We ran r²SCAN on the (100) surface of Y3Sb (P42/n) and found that its surface energy σ is 1.00 J m-2. When Cu5Au4Ga (P-1) is calculated with r²SCAN, the enthalpy of formation is -0.06 eV/atom. When SbTeSe (C2/m) is calculated with r²SCAN+D4, the compression modulus is 24 GPa. We ran r²SCAN on Zn3BeO4 (I-42m) and found that its theoretical smallest direct band-gap energy Eg,dir is 2.14 eV. We ran r²SCAN on dilute-limit Pb incorporation in AlTi3C4 (Pm-3m, #221) and found that its dissolution energy of lead is 3.73 eV, its Pb dissolution enthalpy under solute-saturated conditions is 3.73 eV and its Pb solute misfit volume ΔV is 19.9 Å³. We ran r²SCAN on NbTaCu6S8 (P-4m2, #115) and found that its density ρ is 4.58 g/cm³, its energy above the lowest-energy combination of other phases is 0 meV per atom and its cohesive energy is 4.56 eV/atom. When ordered NbW2.5Mo2.5 (C2/m, #12) is calculated with r²SCAN, the enthalpy of formation is -0.06 eV/atom. When VZr7SrO16 (P1, #1) is calculated with r²SCAN0, the theoretical smallest direct band-gap energy Eg,dir is 4.55 eV, the density ρ is 5.54 g/cm³ and the energy above the lowest-energy combination of other phases is 61 meV per atom. When SnCuPt2 (P4/mmm, #123) is calculated with r²SCAN, the enthalpy of formation is -0.34 eV/atom. We ran r²SCAN on AlCu2Ca (P63/mmc, #194) and found that its compression modulus is 61 GPa. We ran r²SCAN on akermanite MgCa2Si2O7 and found that its hole polaron level depth (ε_pol − E_VBM) is 2.88 eV and its stabilisation energy of the self-trapped hole relative to the delocalised hole is 1.202 eV. When Zr2CaO5 (Cmcm, #63) is calculated with r²SCAN, the theoretical bandgap energy is 4.86 eV. We ran r²SCAN on a (010)-oriented surface of Ag2Mg10Y (Fmmm, #69) and found that its surface energy σ is 0.96 J m-2. We ran r²SCAN on a (201)-oriented surface of Pd6MnMg2 (P42/mnm, #136) and found that its electron work function is 4.31 eV. We ran r²SCAN+rVV10 on a (100)-oriented surface of In2Sr3P4 (Pnnm, #58) and found that its electron affinity (semilocal DFT) is 2.47 eV and its IE (semilocal DFT) is 3.45 eV. When Rh3ScP (I4mm, #107) is calculated with r²SCAN, the volume per atom is 15.5 Å³/atom. When RuTeSe (P213, #198) is calculated with DD-r²SCANH with spin-orbit coupling, the theoretical bandgap energy is 0.86 eV. When PbAg3P7 (P21/m, #11) is calculated with HSE06, the valence band complexity factor Nv*K* from HSE06 is 3.6, the smallest eigenvalue of the HSE06 hole effective mass tensor is 0.41 mₑ, the largest principal hole effective mass (HSE06) is 1.63 mₑ, the smallest HSE06-calculated vertical energy distance from the hole band to the next band near the VB edge is 0.03 eV, the assured p-type complexity factor at the HSE06 level is 3.6 and the assured hole density-of-states effective mass (HSE06) is 1.69 mₑ. We ran r²SCAN on AlAuLa (Pnma, #62) and found that its density ρ is 8.67 g/cm³, its energy above the lowest-energy combination of other phases is 23 meV per atom, its cohesive energy is 4.44 eV/atom and its DOS at the Fermi level is 0.81 per eV per atom. When Cu3AlSe4 (I-42m) is calculated with r²SCAN, the enthalpy of formation is -0.48 eV/atom. When ZnNi2Si2 (P-3m1, #164) is calculated with r²SCAN, the density ρ is 6.37 g/cm³, the energy above the lowest-energy combination of other phases is 17 meV per atom, the cohesive energy is 4.40 eV/atom and the DOS at the Fermi level is 0.22 per eV per atom. When interstitial Cu in Zn2TiO4 (Imma) is calculated with the study of a defect (r²SCAN, against HSE06's band edges, with one trapped carrier's self-interaction removed), the defect formation energy E_f (EF at midgap, most favorable chemical potentials) is 1.64 eV and the interstitial E_f at EF = Eg/2 (elemental chemical potential) is 1.64 eV. When a (001)-oriented surface of Zr15CoO32 (P1, #1) is calculated with r²SCAN, the surface energy σ is 1.30 J m-2. We ran r²SCAN+rVV10 on NbOBr3 (P-421m, #113) and found that its volume per atom is 26.0 Å³/atom.